{"compound": "La₃CoGa₂", "space_group": "C2/c, no. 15", "method": "DFT (r2SCAN)", "average Bader volume of La [Å^3]": 26.4, "average Bader volume of Co [Å^3]": 21.0, "average Bader volume of Ga [Å^3]": 27.3}